DFT results

the As1 In3 S1 Se2(100) surface (space group Pmn2_1) (10.3 Å thin film) was studied in HISS, where its EA equals 4.18 eV.
Within PBEsol, a neutral nitrogen self-interstitial (N_i) in Hf4 Mg1 N5 (space group I4/m) (cell size N_atoms = 30) is found to have a density of states within about 0.4 eV of the Fermi energy of 0.186 states/eV per atom.
Ga1 Mn1 Ni1 Pd1 (space group I-4m2) was studied in PET-OMat-S (machine-learned potential) (remark: without LO-TO splitting), where its highest optical phonon frequency at Γ equals 234 cm-1.
Within PET-OMAD-S (machine-learned potential), zirconium-site tungsten (W_Zr) in zirconium monosulfide (space group P4/nmm) (1 out of 16) is found to have a substitution energy of 3.67 eV.